{"compound": "SrPtCl₆", "space_group": "R-3m, no. 166", "method": "PBEsol+SOC", "remark": "doubtful", "effective mass of electrons [m_e]": 0.46}
{"compound": "RbSrCl₃", "space_group": "P4/mbm, no. 127", "method": "BEEF-vdW", "effective mass of electrons [m_e]": 0.46}
{"compound": "Pb2Mg2SSe3", "space_group": "P4mm", "system": "at 1.5 GPa", "method": "r2SCAN meta-GGA", "remark": "doubtful", "effective mass of electrons [m_e]": 0.31}
{"compound": "ordered LiCNSe₀.₅S₀.₅", "space_group": "P1, no. 1", "system": "P1 order with 67% unlike pairs", "method": "DFT (PBEsol)", "remark": "doubtful", "effective mass of electrons [m_e]": 1.43}
{"compound": "KAgHgS₂", "space_group": "P1, no. 1", "method": "DFT (PBEsol)", "effective mass of electrons [m_e]": 0.21}
{"compound": "TiSn₃S₇Se", "space_group": "R3m, no. 160", "method": "HSE06 hybrid DFT", "effective mass of electrons [m_e]": 0.49}
{"compound": "C₂₀H₁₆Cl₄Cu₄As₄", "space_group": "P-1, no. 2", "method": "DFT-LDA", "remark": "doubtful", "effective mass of electrons [m_e]": 4.83}
{"compound": "Yb₂O₂S", "space_group": "P-3m1, no. 164", "system": "at 3 GPa", "method": "r²SCAN+rVV10", "effective mass of electrons [m_e]": 0.64}
{"compound": "Ga₃BP₄", "space_group": "Amm2, no. 38", "method": "HSEsol", "effective mass of electrons [m_e]": 0.41}
{"compound": "Rb₂SnH₅F", "space_group": "I4mm, no. 107", "method": "DFT (PBEsol)", "effective mass of electrons [m_e]": 0.51}
{"compound": "AlB₂N₃", "space_group": "C2/m, no. 12", "system": "at 0.5 GPa", "method": "vdW-DF", "remark": "doubtful", "effective mass of electrons [m_e]": 0.73}
{"compound": "AgAlGeSe₄", "space_group": "I-4, no. 82", "method": "DFT (PBEsol)", "effective mass of electrons [m_e]": 0.16}
{"compound": "SeO₂Cl₂", "space_group": "Fdd2, no. 43", "system": "at 4 GPa", "method": "r²SCAN+D3(BJ)", "effective mass of electrons [m_e]": 0.63}
{"compound": "ilmenite-type ZnSnO₃", "method": "DFT (PBEsol)", "effective mass of electrons [m_e]": 0.19}
{"compound": "Mg₂CdZn₄O₇", "space_group": "R3m, no. 160", "method": "r2SCAN meta-GGA", "effective mass of electrons [m_e]": 0.24}
{"compound": "ordered Rb₁.₅KLi₀.₅Sb", "space_group": "R-3m, no. 166", "method": "DFT (PBEsol)", "effective mass of electrons [m_e]": 0.13}